r2SCAN+rVV10 gives orthorhombic KBaPS4 (Pnma, orthorhombic) a density of 2.91 g/cm3, a formation energy ΔEcp relative to the most competing phases of -5 meV atom⁻¹ and an atomisation energy per atom of 4.12 eV atom⁻¹.
the study of a defect in HSE06 (with r2SCAN+rVV10's lattice and size correction) predicts that a V_W center in 2H-WSe2 has an acceptor transition level of the defect above the valence band maximum (HSE06) of 0.52 eV and a HSE06 depth of the defect's deepest level from the nearer band edge of 0.52 eV.